Within r²SCAN+rVV10, TiCl4 on p(2×2)-O/Ir(111), 0.25 ML O in fcc hollows (coverage 0.98 per nm², intact) is found to have a shortest bond from adsorbate Cl to surface Ir of 2.40 Å, a shortest bond from adsorbate Ti to surface O of 1.97 Å and a maximum adsorption-induced Ti–Cl bond length change of 0.293 Å.